Calculated properties

Nb₃Ta₄ (P6/mmm) (on the lattice of Ta4V3) was studied in hybrid DFT (HSE06), where its elastic stiffness constant C33 equals 520.0 GPa, its elastic stiffness constant C44 equals 63.66 GPa, its Poisson's ratio νH in the Hill approximation equals 0.369, its polycrystalline longitudinal sound velocity equals 5.376 km s⁻¹, its transverse acoustic velocity vT in polycrystalline form equals 2.447 km s⁻¹ and its ΘD (elastic) equals 325.4 K. Al₅Pt₂Ta (I4/mmm) was studied in DFT (r2SCAN), where its elastic stiffness constant C33 equals 183.0 GPa, its elastic stiffness constant C44 equals 90.78 GPa, its Poisson's ratio νH in the Hill approximation equals 0.273, its polycrystalline longitudinal sound velocity equals 5.172 km s⁻¹, its transverse acoustic velocity vT in polycrystalline form equals 2.891 km s⁻¹ and its ΘD (elastic) equals 386.0 K. CuNi₂Sc₃ (P3̄m1) was studied in DFT-PBEsol, where its elastic stiffness constant C33 equals 180.2 GPa, its elastic stiffness constant C44 equals 43.50 GPa, its Poisson's ratio νH in the Hill approximation equals 0.321, its polycrystalline longitudinal sound velocity equals 5.564 km s⁻¹, its transverse acoustic velocity vT in polycrystalline form equals 2.860 km s⁻¹ and its ΘD (elastic) equals 381.2 K. Within DFT-PBEsol, VPO5 (P4/nmm) (started as P4/n) is found to have an elastic stiffness constant C33 of 17.32 GPa, an elastic stiffness constant C44 of 14.07 GPa, a structural energy difference relative to the P4/nmm form of 0.00 meV/atom, a Poisson's ratio νH in the Hill approximation of 0.234, a polycrystalline longitudinal sound velocity of 5.455 km s⁻¹ and a transverse acoustic velocity vT in polycrystalline form of 3.213 km s⁻¹. Within GAM, Cd₂MgS₄Zn (P4̄2m) (on the lattice of MgCd2ZnSe4) is found to have an elastic stiffness constant C33 of 42.48 GPa, an elastic stiffness constant C44 of 20.97 GPa, a Poisson's ratio νH in the Hill approximation of 0.189, a polycrystalline longitudinal sound velocity of 3.833 km s⁻¹, a transverse acoustic velocity vT in polycrystalline form of 2.374 km s⁻¹ and a ΘD (elastic) of 254.5 K. Within DFT (r2SCAN), Pd4Ag2MgZn (P4/mmm) is found to have an elastic stiffness constant C33 of 147.0 GPa, an elastic stiffness constant C44 of 71.93 GPa, a Poisson's ratio νH in the Hill approximation of 0.364, a polycrystalline longitudinal sound velocity of 4.341 km s⁻¹, a transverse acoustic velocity vT in polycrystalline form of 2.006 km s⁻¹ and a ΘD (elastic) of 270.9 K. In₄SSeTe₂ (R3m) was studied in HSE06+D3(BJ), where its elastic stiffness constant C33 equals 42.73 GPa, its elastic stiffness constant C44 equals 15.34 GPa and its Poisson's ratio νH in the Hill approximation equals 0.265. In₂IrMg₄Pt (P6̄m2) was studied in hybrid DFT (HSE06), where its elastic stiffness constant C33 equals 139.4 GPa, its elastic stiffness constant C44 equals 23.27 GPa, its Poisson's ratio νH in the Hill approximation equals 0.347, its polycrystalline longitudinal sound velocity equals 4.162 km s⁻¹, its transverse acoustic velocity vT in polycrystalline form equals 2.015 km s⁻¹ and its ΘD (elastic) equals 250.7 K. Ag₅Pt₂ (I4/mmm) was studied in DFT (r2SCAN), where its elastic stiffness constant C33 equals 160.1 GPa, its elastic stiffness constant C44 equals 51.54 GPa, its Poisson's ratio νH in the Hill approximation equals 0.365, its polycrystalline longitudinal sound velocity equals 3.766 km s⁻¹, its transverse acoustic velocity vT in polycrystalline form equals 1.735 km s⁻¹ and its ΘD (elastic) equals 228.3 K. BrCN (R3m) (on the lattice of CIN) was studied in r2SCAN+D3(BJ), where its elastic stiffness constant C33 equals 32.93 GPa, its elastic stiffness constant C44 equals 1.62 GPa and its Poisson's ratio νH in the Hill approximation equals 0.136. GaSiV₂ (P6₃/mmc) was studied in hybrid DFT (HSE06), where its elastic stiffness constant C33 equals 223.3 GPa, its elastic stiffness constant C44 equals 121.5 GPa and its Poisson's ratio νH in the Hill approximation equals 0.306. Within AM05, InAlPSb (P3m1) is found to have an elastic stiffness constant C33 of 117.6 GPa, an elastic stiffness constant C44 of 22.69 GPa, a Poisson's ratio νH in the Hill approximation of 0.288, a theoretical Vickers hardness (Hv, empirical model) of 4.097 GPa, a polycrystalline longitudinal sound velocity of 4.520 km s⁻¹ and a transverse acoustic velocity vT in polycrystalline form of 2.468 km s⁻¹. Within DFT-PBEsol, AgHgRbS₂ (I4̄m2) is found to have an elastic stiffness constant C33 of 42.13 GPa, an elastic stiffness constant C44 of 6.51 GPa, a Poisson's ratio νH in the Hill approximation of 0.337, a polycrystalline longitudinal sound velocity of 2.721 km s⁻¹, a transverse acoustic velocity vT in polycrystalline form of 1.350 km s⁻¹ and a ΘD (elastic) of 155.8 K. Within SOGGA11, AsGe₂PRb₂ (P3m1) is found to have an elastic stiffness constant C33 of 56.47 GPa, an elastic stiffness constant C44 of 14.83 GPa, a Poisson's ratio νH in the Hill approximation of 0.238, a polycrystalline longitudinal sound velocity of 3.735 km s⁻¹, a transverse acoustic velocity vT in polycrystalline form of 2.191 km s⁻¹ and a ΘD (elastic) of 234.3 K. BaCa₃S₄ (P4/mmm) (on the lattice of BaSr3S4) was studied in DFT-PBEsol, where its elastic stiffness constant C33 equals 60.34 GPa, its elastic stiffness constant C44 equals 25.91 GPa, its Poisson's ratio νH in the Hill approximation equals 0.181, its polycrystalline longitudinal sound velocity equals 4.869 km s⁻¹, its transverse acoustic velocity vT in polycrystalline form equals 3.037 km s⁻¹ and its ΘD (elastic) equals 327.9 K. Within DFT-PBEsol, Zn3Al2O6 (R3m) is found to have an elastic stiffness constant C33 of 325.9 GPa, an elastic stiffness constant C44 of 49.40 GPa, a Poisson's ratio νH in the Hill approximation of 0.358, a polycrystalline longitudinal sound velocity of 7.084 km s⁻¹, a transverse acoustic velocity vT in polycrystalline form of 3.328 km s⁻¹ and a ΘD (elastic) of 509.8 K. Within DFT-PBEsol, Ag₂NiSn (P4/nmm) is found to have an elastic stiffness constant C33 of 130.4 GPa, an elastic stiffness constant C44 of 45.93 GPa, a Poisson's ratio νH in the Hill approximation of 0.381, a polycrystalline longitudinal sound velocity of 3.988 km s⁻¹, a transverse acoustic velocity vT in polycrystalline form of 1.751 km s⁻¹ and a ΘD (elastic) of 232.9 K. CoGeNiSi₃ (R3m) was studied in DFT (r2SCAN), where its elastic stiffness constant C33 equals 272.9 GPa, its elastic stiffness constant C44 equals 64.27 GPa, its Poisson's ratio νH in the Hill approximation equals 0.305, its polycrystalline longitudinal sound velocity equals 6.678 km s⁻¹, its transverse acoustic velocity vT in polycrystalline form equals 3.540 km s⁻¹ and its ΘD (elastic) equals 498.9 K. Within DFT-PBEsol, Ru₄V₅W (P4/mmm) is found to have an elastic stiffness constant C33 of 416.2 GPa, an elastic stiffness constant C44 of 109.4 GPa, a Poisson's ratio νH in the Hill approximation of 0.326, a polycrystalline longitudinal sound velocity of 6.297 km s⁻¹, a transverse acoustic velocity vT in polycrystalline form of 3.200 km s⁻¹ and a ΘD (elastic) of 450.3 K. Within DFT (r2SCAN), Cu₅Ru₃Ti₈ (P4mm) is found to have an elastic stiffness constant C33 of 198.3 GPa, an elastic stiffness constant C44 of 82.28 GPa, a Poisson's ratio νH in the Hill approximation of 0.327, a polycrystalline longitudinal sound velocity of 5.738 km s⁻¹, a transverse acoustic velocity vT in polycrystalline form of 2.907 km s⁻¹ and a ΘD (elastic) of 399.1 K. Within DFT (r2SCAN), Nb3TiB2Sn2 (P3m1) is found to have an elastic stiffness constant C33 of 263.5 GPa, an elastic stiffness constant C44 of 115.1 GPa, a Poisson's ratio νH in the Hill approximation of 0.259, a polycrystalline longitudinal sound velocity of 5.958 km s⁻¹, a transverse acoustic velocity vT in polycrystalline form of 3.400 km s⁻¹ and a ΘD (elastic) of 443.9 K. Within DFT-PBEsol, CoGe₄ (P3₁21) (on the lattice of RuGe4) is found to have an elastic stiffness constant C33 of 159.3 GPa, an elastic stiffness constant C44 of 48.05 GPa, a Poisson's ratio νH in the Hill approximation of 0.220, a polycrystalline longitudinal sound velocity of 4.500 km s⁻¹, a transverse acoustic velocity vT in polycrystalline form of 2.698 km s⁻¹ and a ΘD (elastic) of 344.9 K. Al₃CoNi₂ (P4/mmm) (on the lattice of Pt2CoAl3) was studied in DFT-PBEsol, where its elastic stiffness constant C33 equals 100.1 GPa, its elastic stiffness constant C44 equals 78.40 GPa, its Poisson's ratio νH in the Hill approximation equals 0.245, its polycrystalline longitudinal sound velocity equals 5.611 km s⁻¹, its transverse acoustic velocity vT in polycrystalline form equals 3.261 km s⁻¹ and its ΘD (elastic) equals 455.0 K. CuAu-type As₂GaIn was studied in DFT (r2SCAN), where its elastic stiffness constant C33 equals 100.6 GPa, its elastic stiffness constant C44 equals 46.85 GPa, its Poisson's ratio νH in the Hill approximation equals 0.262, its theoretical Vickers hardness (Hv, empirical model) equals 5.521 GPa, its polycrystalline longitudinal sound velocity equals 4.568 km s⁻¹ and its transverse acoustic velocity vT in polycrystalline form equals 2.594 km s⁻¹.